Computed values

Q: What does r²SCAN+SOC give for hexagonal Cd2WMoN4 (No. 187)?
A: The average DOS within approximately ±0.2 eV of the Fermi level is 0.113 states/eV per atom.

Task: estimate the PET-OMat-S (machine-learned potential) result for rhombohedral Ag6SeO6 (No. 148) ((11-20) plane strained biaxially by +1%).
Answer: volume 14.6 Å3/atom

Task: estimate the DFT (r2SCAN) result for WSe3 (C2/m).
Answer: average DOS within approximately ±0.4 eV of the Fermi level 0.522 states/eV per atom

Q: What does DFT-LDA give for trigonal InSnCrCl6 (No. 143)?
A: The maximum local spin moment is 2.638 μB.

Q: What does B3PW91 give for monoclinic AgHSe (No. 9)?
A: The calculated bandgap energy is 1.89 eV.

Q: What does r²SCAN+D3(BJ) give for hexagonal W3ReS8 (No. 187)?
A: The average DOS within approximately ±0.4 eV of the Fermi level is 0.264 states/eV per atom.

Q: What does DFT-LDA give for monoclinic MnAu3Ga (No. 11) (magnetic ordering: ferromagnetic)?
A: The net magnetic moment μ is 0.80 μ_B/atom.

Task: estimate the MACE-MPA-0 (machine-learned potential) result for Na2YLaTe4 (P2/m).
Answer: bulk modulus K 25 GPa

Task: estimate the WC result for orthorhombic TaNbV2Cr2 (No. 44) (remark: doubtful: it includes the strain energy of another functional's geometry).
Answer: ΔHf -0.12 eV per atom

Task: estimate the rVV10 result for tetragonal Sb5Se2 (No. 139) (remark: without LO-TO splitting).
Answer: highest-frequency Γ mode without LO–TO splitting 147 cm⁻¹

Task: estimate the hybrid DFT (HSE06) result for monoclinic SrPdIn3Ga (No. 8) (uniaxially strained by -0.5% along [010]).
Answer: calculated bandgap energy 0.00 eV

Task: estimate the DFT (r2SCAN) result for rhombohedral Zr3TaC2N2 (No. 166).
Answer: ΔHf -1.49 eV per atom